| Crystal | Space group | Functional | Remark | Energy relative to the composition-weighted average of Y3Cu2 and Y3Fe2 in their P63/m forms [meV atom⁻¹] |
|---|---|---|---|---|
| hexagonal Cu3FeY6 | P-6, no. 174 | DFT-PBE | doubtful: it includes the strain energy of another functional's geometry | -1.971 |